DFT results

When ScTiIr5P2 (P4/mmm) (wavelength: 450, thickness: 10) is calculated with DFT (PBEsol), the minimum plasma energy over polarizations is 2.63 eV, the reflectance (450 nm) is 62 %, the Q_LSP (−ε′/ε″) at 450 nm is 0.10, the L* is 82, the CIELAB red–green component is 0.00 and the CIE b* is 0.00.

When ScIn2Sn2 (Cmmm, No. 65) (wavelength: 300, thickness: 10) is calculated with DFT (PBE), the minimum plasma energy over polarizations is 4.75 eV, the reflectance (300 nm) is 74 %, the Q_LSP (−ε′/ε″) at 300 nm is 1.54, the L* is 89, the CIELAB red–green component is 1 and the CIE b* is 2.

When Lu2SnC (P63/mmc, No. 194) (wavelength: 633, thickness: 10) is calculated with DFT (PBEsol), the minimum plasma energy over polarizations is 1.57 eV, the reflectance (633 nm) is 58 %, the Q_LSP (−ε′/ε″) at 633 nm is 0.23, the L* is 78, the CIELAB red–green component is 0.00 and the CIE b* is 10.

We ran r2SCAN+rVV10 on Y2IrI2 (P-3m1, No. 164) and found that its minimum plasma energy over polarizations is 1.11 eV, its solar absorptance of a flat surface is 69 %, its Q_LSP (−ε′/ε″) at 1550 nm is 0.19, its reflectance (1550 nm) is 46 % and its polarization contrast in reflectance at 1550 nm is 35 points.

When MgPd4In3 (Im-3m, No. 229) (wavelength: 633, thickness: 10) is calculated with DFT (PBEsol), the minimum plasma energy over polarizations is 7.48 eV, the plasma frequency anisotropy ω_p,mid/ω_p,max along the principal axes is 1, the spectral width of the hyperbolic region is 0.00 eV and the polarization contrast in reflectance at 633 nm is 0 points.

We ran DFT (PBE) on Y2Zr2Te5 (P-3m1) (wavelength: 800, thickness: 10) and found that its minimum plasma energy over polarizations is 0.92 eV, its reflectance (800 nm) is 38 %, its Q_LSP (−ε′/ε″) at 800 nm is 0.00, its L* is 66, its CIELAB red–green component is -5 and its CIE b* is 3.

We ran r2SCAN meta-GGA on Mg3Se8 (R-3, No. 148) and found that its minimum plasma energy over polarizations is 1.93 eV, its solar absorptance of a flat surface is 76 %, its T_vis (daylight, 200 nm thick film) is 15 %, its reflectance (633 nm) is 19 %, its Q_LSP (−ε′/ε″) at 633 nm is 0.00 and its polarization contrast in reflectance at 633 nm is 1 points.

When Li2CaMg2Cd5 (P4/mmm, No. 123) (wavelength: 300, thickness: 10) is calculated with DFT (PBEsol), the minimum plasma energy over polarizations is 5.81 eV, the plasma frequency anisotropy ω_p,mid/ω_p,max along the principal axes is 1, the reflectance (300 nm) is 73 %, the Q_LSP (−ε′/ε″) at 300 nm is 2.10, the L* is 92 and the CIELAB red–green component is 2.